Simulation summary

Formula & Space group & Functional & Remark & Result \\
\hline
Mg3In6Ga2 & I4/mmm & r2SCAN meta-GGA & - & width of hyperbolic range 0.00 eV; mean interband ε2 from 800 to 2500 nm 45 \\
Ba2LaInSe5 & Cmc21 & r²SCAN+rVV10 & - & band centre from the valence band top (filled shells, In 5s) -5.70 eV; electrons per atom (filled shells, In 5p) 1.6; electrons per atom (filled shells, Se 4p) 4.9; band centre from the valence band top (filled shells, Se 4p) -1.39 eV \\
Au3La2Zn5 & Ibam, No. 72 & r2SCAN meta-GGA & - & colour CIELAB (L*) 82; colour CIELAB (a*) 0.00; colour CIELAB (b*) 6; colour CIELAB (C*) 6 \\
ClCs6Dy21S34 & C2/m, No. 12 & r²SCAN+rVV10 shifted to the HSE06 gap & - & refractive index at 589 nm (at 6° from a) 2.39; refractive index at 589 nm (along b) 2.39; refractive index at 589 nm (nearly perpendicular to the ab plane) 2.40 \\
HfRu2Y & P4/mmm, No. 123 & r2SCAN meta-GGA & - & permittivity at 633 nm (ε1) 1.0; permittivity at 633 nm (ε2) 18 \\
Br6Cs2GaNp & C2/m, No. 12 & HSE06 hybrid DFT & - & calculated band gap 3.29 eV \\
MnO8Se2Sr & R-3, No. 148 & r²SCAN+U & - & electrons per atom (filled shells, Mn 3d) 5.1; band centre from the valence band top (filled shells, Mn 3d) -1.93 eV; electrons per atom (filled shells, Se 4p) 1.4; band centre from the valence band top (filled shells, Se 4p) -6.59 eV; electrons per atom (filled shells, O 2p) 4.9; band centre from the valence band top (filled shells, O 2p) -3.49 eV \\
Ga6Mg2Ni & C2/m, No. 12 & r2SCAN meta-GGA & - & calculated band gap 0.00 eV \\
Gd2Zr2O7 & P21/c & r²SCAN shifted to the HSE06 gap & - & refractive index at long wavelengths 2.03; electronic permittivity 4.12; refractive index at 589 nm 2.07; birefringence at long wavelengths 0.031; birefringence at 589 nm 0.033; Abbe number 40 \\
BiCmV2O8 & I-4m2, No. 119 & r2SCAN meta-GGA & - & energy of formation -2.64 eV per atom \\
CaGa2I6 & R3, No. 146 & r²SCAN+rVV10 & - & elastic constant (C11) 25.2 GPa; elastic constant (C12) 6.6 GPa; elastic constant (C13) 4.0 GPa; elastic constant (C33) 18.6 GPa; elastic constant (C44) 5.3 GPa; elastic constant (C14) 0.0 GPa \\
Dy3S8Tl4Y & R-3m, No. 166 & HSE06 hybrid DFT & 4f levels left out & calculated band gap 2.05 eV \\